First-principles data

crystal  symmetry  system  theory  cell volume per atom [Å^3/atom]
V2Al  I4/mmm  -  HSE06 hybrid DFT  13.9
Ga6 Mg1 Zr1  C2/m, #12  chemically ordered, C2/m  PET-OMAD-S (machine-learned potential)  16.9
Al1 Mo5 Nb6  Immm, #71  -  DFT (PBEsol)  16.3
Hg2 S3 Se1 Zn2  R3m, #160  -  DFT (PBEsol)  23.1
Pb1 Ru2 S6  P-31m, #162  at 2 GPa  HSE06 hybrid DFT  18.0
Mo8 Nb1 W2  C2/m, #12  -  r2SCAN meta-GGA  15.9
gamma′-AlCo3  -  -  EAM (force field)  12.4
V3RhPt4  Amm2  -  PET-OMat-S (machine-learned potential)  14.4